Calculated properties

When the reaction O-ZrCl3* + H2O → O-ZrCl2(OH)* + HCl (co-reactant's ligand exchange; following O-H* + ZrCl4 → O-ZrCl3* + HCl; the grafted Zr is bonded to one O and one OH of the surface) on amorphous InGaZnO4 with 6.9 OH per nm² (1.16 nm² cell) is calculated with rev-vdW-DF2//r2SCAN+rVV10 (remark: r2SCAN+rVV10 missed its lab check on barriers; a higher saddle may lie on the way; one patch of a glass that a learned potential made; other bonds change too; the reference surface relaxed to a lower form), the transition-state energy relative to the adsorbed state is 1.05 eV, the transition-state energy relative to the separated reactants is 0.16 eV, the Eb,rev referenced to the adsorbed products is 0.13 eV and the overall energy barrier including desorption (largest rise from any state to a later one) is 1.27 eV.
When the band of the antisymmetric deformation of CH3 bonded to N (4 modes per cell) at the reacting site before the step O-H* + O-SiMe2(NMe2)* → (O)2SiMe2* + HNMe2 (earlier: SiMe2(NMe2)2 binds at O-H and loses NMe2 as HNMe2) on amorphous SiO2 with 4.1 OH/nm² (simulation cell of 1.5 nm²) is calculated with GGA-PBEsol (remark: not checked against measurements; one small patch, and a learned potential made the glass; rough, from few k-points), the integrated IR absorption intensity per cell, summed over both in-plane polarisations is 56 km/mol.